We ran r2SCAN+D3(BJ)-ATM on Sr6Ca2N4Se in R3m and found that its Ca8N4Se–Sr8N4Se mixing energy (F-43m endmembers as reference) is -1.563 meV/atom.